Calculated properties

Within r2SCAN, orthorhombic VW6Cr (Cmmm) is found to have an ε′(633 nm) of 0.71 and an imaginary dielectric function ε2(633 nm) of 27.
Within r2SCAN, Cu2AuGa (I-4m2) is found to have an ε′(633 nm) of -14 and an imaginary dielectric function ε2(633 nm) of 9.8.